| Compound | Symmetry | Functional | Result |
|---|---|---|---|
| W₃Cu₂Cs₂O₁₂ | P2₁2₁2₁, orthorhombic | r2SCAN+U | crystal density 5.79 g/cm³; energy above the convex hull of competing phases 76 meV per atom |
| Y₂Ba₄NaB₈O₁₈IBr₂ | P4₂nm, tetragonal | r²SCAN | high-frequency dielectric constant 3.07; lowest zone-centre optical mode frequency 19 1/cm; highest phonon frequency at Γ with the non-analytical term correction 1421 1/cm; average polar-mode frequency ⟨ω⟩ 84 1/cm |
| Ga₁₉P₇Se₁₃ | Cm, monoclinic | r2SCAN+rVV10 | calculated electronic band gap 1.19 eV |
| WTa₃N₄ | P-6m2, hexagonal | phonons alone in r2SCAN, at 300 K | r2SCAN electron mean free path at 300 K 5.5 nm |
| nitrous anhydride (N₂O₃) | P2₁2₁2₁, orthorhombic | HSE06+D3 | E_form 0.04 eV per atom |
| Ga₃Pt₂ | P-3m1, trigonal | r²SCAN | phonon-limited resistivity at 300 K along the most conductive direction (r2SCAN) 18.21 μΩ·cm; maximum-to-minimum directional resistivity ratio from the r²SCAN functional 2.24; phonon-limited electrical resistivity at 77 K from the Ziman formula 4.73 μΩ·cm; phonon-limited temperature coefficient of resistivity α (r2SCAN, 300 K) 0.344 % per K; Drude momentum relaxation time at T = 300 K calculated with r²SCAN 7.4 fs; r2SCAN plasma frequency 5.43 eV |
| Si₂B₂O₇ | Pmn2₁, orthorhombic | r²SCAN | crystal density 2.55 g/cm³; energy above the convex hull of competing phases 94 meV per atom; cohesive energy 6.46 eV per atom |
| Sn₂Cu₂Ba₃Se₈ | I-42d, tetragonal | HSE06 | calculated electronic band gap 2.12 eV |